cubic diamond (C), Cr interstitial defect; DFT (r2SCAN) (remark: this charge state isn't settled); nearest-neighbour distance dNN of Cr (neighbour: C), charge -2 1.75 Å